Calculated properties

Zr3SnO8 in P-43m, No. 215 by HSE06 -> calculated smallest direct band-gap energy Eg,dir 5.83 eV
Bi3SbTe6 in R-3m by HSE06 -> calculated smallest direct band-gap energy Eg,dir 0.71 eV
TiO(SO4) in P4/n by r2SCAN+U -> calculated smallest direct band-gap energy Eg,dir 3.88 eV
Hg9Cd9Zn2Te4S16 in P-4, No. 81 by HSE06 -> calculated smallest direct band-gap energy Eg,dir 1.03 eV, calculated SOC-corrected band gap 0.89 eV